DFT results

(10-10) Sn2In3RhSc3 surface (P-62m), 19.0 Å thick film
functional: DFT (PBEsol)
electronic DOS in a window of about ±0.2 eV centered on the Fermi energy: 0.426 states/eV per atom